First-principles data

With r2SCAN, we obtain for intermetallic Sc5Pd4Ag (P4/mmm, no. 123) an elastic stiffness C11 of 160 GPa, an elastic stiffness C12 of 90.6 GPa, an elastic stiffness C13 of 94.2 GPa, an elastic stiffness C33 of 145 GPa, an elastic stiffness C44 of 42.4 GPa and an elastic stiffness C66 of 43.0 GPa.

With r2SCAN, we obtain for La5MgIn4 (P4/mmm) (remark: metallic, and in good metals electrons carry most of the heat) a ratio of bulk to shear moduli (K/G) of 2.20, a longitudinal wave speed cL of 3.44 km/s, a shear wave velocity of 1.83 km/s, an average sound speed v_avg of 2.05 km/s, a θ_Debye of 193 K and an amorphous limit of the lattice thermal conductivity of 0.40 W/m-K.

Calculations on thallium calcium neptunium sulfide (Tl2CaNpS4) (P2/m, no. 10) with r²SCAN+rVV10 yield an avg. Bader charge (Tl) of 0.60 e, an avg. Bader charge (Ca) of 1.51 e, an avg. Bader charge (Np) of 2.02 e and an avg. Bader charge (S) of -1.18 e.

With r2SCAN, we obtain for omega-Hf a Re εr at 633 nm wavelength of 3.3 and an Im(ε) at 633 nm of 20.

Calculations on intermetallic Ni5Pt2Cu (I4/mmm, no. 139) with r2SCAN yield a CIELAB lightness L* of 87, a CIE a* of 1, a b* of 4 and a chroma (C*ab) of 4.

Calculations on barium plutonium nitride (Ba4PuN5) (I4, no. 79) with r²SCAN shifted to the HSE06 gap yield a refractive index n (λ → ∞) of 2.68, an electronic part of the relative permittivity (εel) of 7.19, an index of refraction at 589 nm of 3.27, a long-wavelength birefringence of 0.230, a birefringence (λ = 589 nm) of 0.329 and an energy at which direct absorption first reaches 1 per micrometre of 1.99 eV.

Calculations on yttrium manganese neptunium oxide (Y2MnNpO8) (C2/m, no. 12) with r²SCAN shifted to the HSE06 gap yield a calculated energy difference ΔE (absorption onset minus band gap) of 0.30 eV, an energy at which direct absorption first reaches 10 per micrometre of 3.48 eV, a direct contribution to the absorption coefficient at 589 nm of 0.00 per μm and an ideal PCE at 0.5 μm absorber thickness (direct transitions only) of 7.6 %.

With r²SCAN+rVV10, we obtain for silver iron tin selenide (Ag2FeSnSe4) (Pmn21, no. 31) a me*[100] of 0.18 m_e, a me* along c of 0.21 m_e and an electron effective mass along b of 0.42 m_e.